Si substituting for Mo at the coincidence interface of tetragonal MoSi2(110) with β-Si3N4(0001), interface supercell with 3:1 surface cells, twist 29.9°, Si₃N₄ strain components 3.1% and 2.8%, 1 antisite atom per 0.53 nm² / RPBE (remark: the same calculation in r2SCAN missed its lab check; an idealized interface, with no sites tried inside the Si3N4; the two sides sheared, so it depends on the coverage; the fracture surfaces are metastable) / per-antisite change in the ideal work of separation (Rice–Wang), MoSi₂ fracture surface, negative if embrittling 0.19 eV
wurtzite GaN, molybdenum interstitial defect (Moᵢ), total magnetic moment 2 μB for q = +2 and 1 μB for q = +1 / r²SCAN (remark: the carrier changes its orbital on the way; from an extrapolated curve; such barriers missed their lab check, and real ones can be far lower) / classical barrier for hole capture at charge state +1 (configuration-coordinate diagram) 1.26 eV